First-principles data

α-cristobalite SiO2(101) with 4.9 single silanols per nm², reaction O-H* + Cu(acac)2 → O-Cu(acac)* + Hacac (first ligand exchange), 1.63 nm² cell by HSE06-D3(BJ)//r2SCAN+rVV10 (remark: r2SCAN+rVV10 missed its lab check on barriers) → activation barrier relative to the adsorbed state 0.37 eV, saddle-point energy relative to the separated reactants -1.12 eV, ΔE‡_rev (adsorbed products) 0.05 eV, overall reaction barrier, maximum energy rise from any state to a subsequent state, including product desorption 1.50 eV
otherwise clean silicon(001)-2×1, strained by −1.5% in-plane, reaction SiH2* → SiH* + H* (decomposition of an adsorbed fragment; the group's H moves to a surface Si atom that is bonded to its site) bridging neighbouring atoms of two dimers in one row (Si and Si), lateral cell area of 2.29 nm² by r2SCAN+rVV10 (remark: this method missed its lab check on barriers; a spin crossing wasn't calculated; a state with two lone dangling bonds may have a lower, spin-polarized form) → barrier height 1.05 eV